First-principles data

We ran r2SCAN on an O atom (bonded to 2 In and 2 Zn; 3.06 Å from the defect) at interstitial H (charge -1; as a hydroxyl; nearest metals Zn at 2.5 Å, In at 2.6 Å, In at 2.6 Å, Ga at 2.7 Å and Zn at 2.9 Å) in amorphous 5:1:6 indium-gallium-zinc oxide (remark: not checked against measurements; a learned potential made the glass; it may ionize in a larger cell; metals trap two of the electrons, and in HSE06 such forms are almost never as stable as charge +1; without the cell's charged background, about 0.2 eV higher per unit of positive charge; with the core hole its sign may differ) and found that its initial-state O 1s binding-energy shift (relative to its element's mean in the defect-free film) is -0.07 eV and its initial-state O 1s binding-energy shift (relative to the same atom without the defect) is 0.05 eV.